With GGA-PBEsol, we obtain for a lone Mg adatom at an A-type step edge on the Mg(0001) surface (remark: the same calculation in r2SCAN+rVV10 missed its lab check on barriers) a hopping barrier on the upper terrace of 0.034 eV, a hopping barrier along the step's foot of 0.221 eV, a barrier for descending the step by a hop, from its upper edge of 0.145 eV, a Ehrlich-Schwoebel barrier by a hop (descent saddle less terrace saddle) of 0.083 eV, a barrier for descending the step by exchange, from its upper edge of 0.000 eV and a Ehrlich-Schwoebel barrier by exchange (descent saddle less terrace saddle) of -0.062 eV.
Calculations on a stepped Rh(100) surface with a single Fe adatom at a close-packed step with r²SCAN+rVV10 (remark: this method missed its lab check on barriers; the program warned about an electronic state; the slab's magnetism may be an artefact) yield a hopping barrier on the upper terrace of 0.958 eV, a hopping barrier along the step's foot of 0.666 eV, a barrier for descending the step by a hop, from its upper edge of 1.344 eV, a Ehrlich-Schwoebel barrier by a hop (descent saddle less terrace saddle) of 0.534 eV, a barrier for descending the step by exchange, from its upper edge of 1.071 eV and a Ehrlich-Schwoebel barrier by exchange (descent saddle less terrace saddle) of 0.260 eV.
With r²SCAN+rVV10, we obtain for a single Hf adatom at a close-packed step of Ir(100) (remark: this method missed its lab check on barriers) a hopping barrier on the upper terrace of 1.234 eV, a hopping barrier along the step's foot of 0.752 eV, a barrier for descending the step by a hop, from its upper edge of 2.021 eV, a Ehrlich-Schwoebel barrier by a hop (descent saddle less terrace saddle) of 0.999 eV, a barrier for descending the step by exchange, from its upper edge of 1.541 eV and a Ehrlich-Schwoebel barrier by exchange (descent saddle less terrace saddle) of 0.518 eV.
With GGA-PBEsol, we obtain for a single Co adatom at a B step (with a triangular microfacet) of Ti(0001) (remark: the same calculation in r2SCAN+rVV10 missed its lab check on barriers) a hopping barrier on the upper terrace of 0.235 eV, a hopping barrier along the step's foot of 0.153 eV, a barrier for descending the step by a hop, from its upper edge of 1.302 eV and a Ehrlich-Schwoebel barrier by a hop (descent saddle less terrace saddle) of 1.097 eV.
Calculations on a single Hf adatom at a close-packed step of Ta(110) with GGA-PBEsol (remark: the same calculation in r2SCAN+rVV10 missed its lab check on barriers) yield a hopping barrier on the upper terrace of 0.343 eV, a hopping barrier along the step's foot of 0.370 eV, a barrier for descending the step by a hop, from its upper edge of 1.625 eV, a Ehrlich-Schwoebel barrier by a hop (descent saddle less terrace saddle) of 1.279 eV, a barrier for descending the step by exchange, from its upper edge of 0.564 eV and a Ehrlich-Schwoebel barrier by exchange (descent saddle less terrace saddle) of 0.219 eV.
With r²SCAN+rVV10, we obtain for a single adatom of Pd at a step of type A (square microfacet) on Pt(111) (remark: this method missed its lab check on barriers; the slab's magnetism may be an artefact) a hopping barrier on the upper terrace of 0.229 eV, a hopping barrier along the step's foot of 0.650 eV, a barrier for descending the step by a hop, from its upper edge of 0.541 eV, a Ehrlich-Schwoebel barrier by a hop (descent saddle less terrace saddle) of 0.177 eV, a barrier for descending the step by exchange, from its upper edge of 0.623 eV and a Ehrlich-Schwoebel barrier by exchange (descent saddle less terrace saddle) of 0.259 eV.